Task: estimate the HSE result for monoclinic SnTe4Tl2Zn2 [#12].
Answer: calculated band gap 0.9 eV

Task: estimate the GGA-PBEsol result for rhombohedral HgTe2Zr [#166].
Answer: volume 28 Å³/atom

Task: estimate the GGA-PBEsol result for orthorhombic Hf2O8SiSn [#65].
Answer: transverse speed of sound in a polycrystal 3.831 km/s and elastic Debye temperature 569.5 K

Task: estimate the GGA-PBEsol result for KTlI2 [R3m].
Answer: static dielectric constant 10

Q: What does DFT-LDA give for Li2InBr3 [P-4m2] (at 4 GPa) (remark: without LO-TO splitting)?
A: The highest zone-center phonon is 479 cm-1.

Task: estimate the PET-OMAD-S (machine-learned potential) result for Sr2ZnCd3Al2Si2 [C2].
Answer: volume 22 Å³/atom

Q: What does GGA-PBEsol give for orthorhombic As2BaCuSr [#36]?
A: The density of states within about 0.2 eV of the Fermi level is 0.615 states/eV per atom, the shear modulus (Hill average) is 22.18 GPa, the Young's modulus (Hill average) is 57.25 GPa, the Poisson's ratio (Hill average) is 0.291, the longitudinal speed of sound in a polycrystal is 3.732 km/s and the transverse speed of sound in a polycrystal is 2.028 km/s.

Q: What does HSE give for tetragonal BIn3N2P2 [#115] (+1.5% biaxial strain in the (001) plane, other dimensions held)?
A: The calculated band gap is 0.0 eV.

Task: estimate the HSE06+BSE result for rhombohedral Cl6CsNa2Y [#146].
Answer: binding energy of the lowest direct exciton 1.938 eV, energy of the lowest bright exciton 4.968 eV and refractive index at 589 nm with excitons 1.780

Task: estimate the SevenNet-0 (machine-learned potential) result for tetragonal Ba2O4Ta [#139] (at 2 GPa).
Answer: volume 16 Å³/atom

Q: What does rVV10 give for trigonal Se6SnTaZr [#156]?
A: The bulk modulus is 37 GPa.

Task: estimate the r²SCAN result for HfPtCu2 [P4/mmm].
Answer: volume 15 Å³/atom

Q: What does GGA-PBEsol give for KLuSe2 [P-3m1] (+1% biaxial strain in the (10-10) plane) (remark: without LO-TO splitting)?
A: The highest zone-center phonon is 181 cm-1.

Q: What does r²SCAN give for monoclinic Al4As3GaNP [#8]?
A: The highest zone-centre vibration of the computed cell is 692.4 cm⁻¹ and the energy of mixing from Ga5NPAs3 and Al5NPAs3 in the Cm structure is 23.67 meV/atom.

Task: estimate the MACE-MPA-0 (machine-learned potential) result for cubic CuGaRhTi [#216] (on the lattice of TiRhCuSn) (remark: without LO-TO splitting).
Answer: highest zone-center phonon 152 cm-1

Task: estimate the r2SCAN+D3(BJ) result for trigonal PtSe8Zr3 [#164] (at 6 GPa).
Answer: lattice constant a 3.676 Å, lattice constant c 22.23 Å, density 7.024 g/cm³, mean distance to the nearest neighbour 2.608 Å, shortest distance from Pt to its first shell of neighbours 2.484 Å and longest distance from Pt to its first shell of neighbours 2.484 Å